First-principles data

With r2SCAN+rVV10, we obtain for a free-standing (111) film of 5 cation layers cut from polar orthorhombic (Pca21) ZrO2 (polar axis c, with 2 × (O replaced by NH) on each face per 46 Å² cell) (remark: not checked against measurements) a polar displacement of the cations relative to the anions in the film's middle (toward the positive face) of 0.077 Å.